DFT results

chalcopyrite CuAlSe₂, -0.5% uniaxial strain along [001] by SevenNet-l3i5 (machine-learned potential) -> E(ε) − E(0) 0.077 meV/atom, σ_uniaxial (tensile > 0) -0.223 GPa
CuSiP₂ (I4̄2d), -3.6% uniaxial strain along [100], other dimensions held by DFT (r2SCAN) (remark: doubtful) -> E(ε) − E(0) 7.789 meV/atom
Sr₂TeSeV₄O₁₆ (C2/m), +1.5% uniaxial strain along [100], other dimensions held by DFT (PBEsol) -> E(ε) − E(0) 0.537 meV/atom, σ_uniaxial (tensile > 0) 1.083 GPa
Tl₃AsSe₃ (R3m), +2.25% uniaxial strain along [1-100] by rev-vdW-DF2 -> E(ε) − E(0) 0.681 meV/atom, σ_uniaxial (tensile > 0) 0.293 GPa
Bi₃SbV₄O₁₆ (P2), -1.6% biaxial strain in the (100) plane by PET-OMat-S (machine-learned potential) -> E(ε) − E(0) 2.439 meV/atom, mean in-plane stress (negative in compression) -1.832 GPa
Th₄N₂Bi₂SO (C222), +1.5% biaxial strain in the (100) plane by DFT (PBEsol) -> E(ε) − E(0) 4.980 meV/atom, mean in-plane stress (negative in compression) 2.388 GPa
Ta3Rh5 (Cmmm), +2.4% biaxial strain in the (010) plane, other dimensions held by PET-OMat-S (machine-learned potential) -> E(ε) − E(0) 26.98 meV/atom, mean in-plane stress (negative in compression) 11.05 GPa
Zn₂GaAl (C2/m), -2.4% biaxial strain in the (001) plane by hybrid DFT (HSE06) (remark: doubtful) -> E(ε) − E(0) 5.354 meV/atom